Computed values

Crystal	Space group	Case	Method	Remark	Result	measured
LuCo₂Ge₂	Fmmm	-	HSE06	-	electronic DOS in a window of about ±0.4 eV centered on the Fermi energy 0.254 states/eV per atom; largest normal-mode wavenumber at the simulation cell's Brillouin-zone center 326.4 1/cm	-
ZrTi₅O₆	P6̄2m	-	PBEsol	-	electronic DOS in a window of about ±0.4 eV centered on the Fermi energy 0.287 states/eV per atom; arithmetic mean of the Voigt and Reuss shear moduli 138.0 GPa; Hill Young's modulus E_H 344.9 GPa; elastic tensor component C11 399.1 GPa; elastic tensor component C12 138.2 GPa; elastic tensor component C13 142.0 GPa	-
In5P2N2Sb	Cm	-	r2SCAN	-	electronic DOS in a window of about ±0.4 eV centered on the Fermi energy 0.099 states/eV per atom	-
WReTeSe₃	Pmn2₁	-	rev-vdW-DF2	-	electronic DOS in a window of about ±0.4 eV centered on the Fermi energy 0.405 states/eV per atom	-
In5Ga2Sb7	R3m	-	PBEsol	-	electronic DOS in a window of about ±0.4 eV centered on the Fermi energy 0.069 states/eV per atom; arithmetic mean of the Voigt and Reuss shear moduli 22.20 GPa; Hill Young's modulus E_H 57.14 GPa; elastic tensor component C11 77.30 GPa; elastic tensor component C12 29.85 GPa; elastic tensor component C13 25.53 GPa	-
Mo3SnS7Te	P3m1	+0.5% uniaxial strain along [1-100]	rVV10	-	electronic DOS in a window of about ±0.4 eV centered on the Fermi energy 0.117 states/eV per atom; strain energy E_s 0.241 meV per atom; tension-positive uniaxial stress 0.747 GPa	-
AuGeSb	P2₁3	in the AuSnSb lattice	r²SCAN+rVV10	-	electronic DOS in a window of about ±0.4 eV centered on the Fermi energy 0.441 states/eV per atom	-
AlB2	P6/mmm	-	rSCAN	-	electronic DOS in a window of about ±0.4 eV centered on the Fermi energy 0.117 states/eV per atom	-
Ir₃RhIn₄	Im3̄m	-	r2SCAN	-	electronic DOS in a window of about ±0.4 eV centered on the Fermi energy 0.470 states/eV per atom; largest normal-mode wavenumber at the simulation cell's Brillouin-zone center 200.6 1/cm	-
AlB2-type TaB₂	-	-	PBEsol	-	electronic DOS in a window of about ±0.4 eV centered on the Fermi energy 0.330 states/eV per atom; direction-averaged Drude plasma frequency 9.225 eV; ω_p (basal plane) 9.113 eV; c-axis Drude plasma frequency 9.446 eV; product of resistivity and electron mean free path, averaged over directions 5.703 10⁻¹⁶ Ω m²; basal-plane ρλ 5.776 10⁻¹⁶ Ω m²	-
L12 Fe₃Al	-	-	r2SCAN	-	electronic DOS in a window of about ±0.4 eV centered on the Fermi energy 0.449 states/eV per atom; spin polarization near the Fermi level -46.02 %; largest normal-mode wavenumber at the simulation cell's Brillouin-zone center 370.7 1/cm; largest single-site spin moment (m_max) 2.570 μ_B	Fe3Al (bcc, CsCl superlattice): ordered moment = 2.14 μB (for Fe, Fe II site)
TaMo₃Ru₄Au₄	Imm2	-	PBEsol	-	electronic DOS in a window of about ±0.4 eV centered on the Fermi energy 0.724 states/eV per atom; largest normal-mode wavenumber at the simulation cell's Brillouin-zone center 239.1 1/cm	-
ZrTa₂Rh₉	P3̄m1	-1% [112̄0] uniaxial strain	vdW-DF3-opt2	-	electronic DOS in a window of about ±0.4 eV centered on the Fermi energy 0.692 states/eV per atom	-
CrRh₄CuGa₂	P4/mmm	under an applied pressure of 2.5 GPa	r2SCAN	-	electronic DOS in a window of about ±0.4 eV centered on the Fermi energy 0.491 states/eV per atom; largest normal-mode wavenumber at the simulation cell's Brillouin-zone center 284.3 1/cm; largest single-site spin moment (m_max) 2.680 μ_B	-
zincblende MnTe	-	-	PBEsol	-	electronic DOS in a window of about ±0.4 eV centered on the Fermi energy 0.683 states/eV per atom; spin polarization near the Fermi level -64.91 %; largest normal-mode wavenumber at the simulation cell's Brillouin-zone center 186.2 1/cm; largest single-site spin moment (m_max) 4.410 μ_B	MnTe (NiAs type, P63/mmc): ordered moment = 5 μB (for Mn)
CaY₂Pt₃	P4/mmm	-	LDA	-	electronic DOS in a window of about ±0.4 eV centered on the Fermi energy 0.450 states/eV per atom	-
ZnAg₃Zr₄Bi₄	I4mm	in the Mg₃ZnZr₄Bi₄ lattice	PBEsol	-	electronic DOS in a window of about ±0.4 eV centered on the Fermi energy 0.785 states/eV per atom	-
Hf₆Ag₅Au	Cmm2	-	r²SCAN+rVV10	-	electronic DOS in a window of about ±0.4 eV centered on the Fermi energy 0.470 states/eV per atom	-
Zr₃Ti₃Ge₂Si	P6̄2m	-	rMS-RPBEl	-	electronic DOS in a window of about ±0.4 eV centered on the Fermi energy 0.699 states/eV per atom	-
Sn₃Si₁₁	R3m	in the Ge₃Si₁₁ lattice	r2SCAN	-	electronic DOS in a window of about ±0.4 eV centered on the Fermi energy 0.076 states/eV per atom	-
LaCd	R3̄m	-	SCAN	-	electronic DOS in a window of about ±0.4 eV centered on the Fermi energy 1.037 states/eV per atom	-
Co₂Pt₃Cu	P4/mmm	-	PBEsol+SOC	-	electronic DOS in a window of about ±0.4 eV centered on the Fermi energy 1.034 states/eV per atom; largest single-site spin moment (m_max) 1.901 μ_B; highest atom-resolved orbital moment m_L in absolute value 0.079 μ_B	-
Ti₃VO₆	R3	-	TASK	-	electronic DOS in a window of about ±0.4 eV centered on the Fermi energy 0.388 states/eV per atom; spin polarization near the Fermi level -51.14 %; largest single-site spin moment (m_max) 2.326 μ_B	-
Nb₆C₂ON₃	Cm	-	r2SCAN	-	electronic DOS in a window of about ±0.4 eV centered on the Fermi energy 0.147 states/eV per atom	-
ordered Mg₀.₆Zn₀.₃Cd₀.₁	Cm	-	LDA	-	electronic DOS in a window of about ±0.4 eV centered on the Fermi energy 0.317 states/eV per atom	-
Nb₂PtCu	C2/m	-	r2SCAN	-	electronic DOS in a window of about ±0.4 eV centered on the Fermi energy 0.672 states/eV per atom; largest normal-mode wavenumber at the simulation cell's Brillouin-zone center 259.2 1/cm	-
Y₂Hf₂Ru₃Ir	I4mm	-	PBEsol	-	electronic DOS in a window of about ±0.4 eV centered on the Fermi energy 0.316 states/eV per atom; arithmetic mean of the Voigt and Reuss shear moduli 76.26 GPa; Hill Young's modulus E_H 198.8 GPa; largest normal-mode wavenumber at the simulation cell's Brillouin-zone center 222.8 1/cm; energy relative to the composition-weighted average of YHfIr₂ and YHfRu₂ in their P4/mmm forms -30.35 meV per atom; VRH Poisson's ratio 0.303	-
Ti₆Cd₂Cu	Fmmm	-	AM05	-	electronic DOS in a window of about ±0.4 eV centered on the Fermi energy 0.890 states/eV per atom	-
HfIn₂	P4/mmm	-	PBEsol	-	electronic DOS in a window of about ±0.4 eV centered on the Fermi energy 0.665 states/eV per atom	-
Sr₂LaHfO₆	C2/m	-	HSE06	doubtful: a missing or small moment may come from starting with too little spin, or none	electronic DOS in a window of about ±0.4 eV centered on the Fermi energy 0.777 states/eV per atom	-
BeCu₂SnTe₄	I4̄2m	-	PBEsol+D3(BJ)	-	electronic DOS in a window of about ±0.4 eV centered on the Fermi energy 0.247 states/eV per atom	-
HfSc3Ta4Ga4	I4mm	-4.5% uniaxial strain along [100]	mBEEF	-	electronic DOS in a window of about ±0.4 eV centered on the Fermi energy 0.740 states/eV per atom	-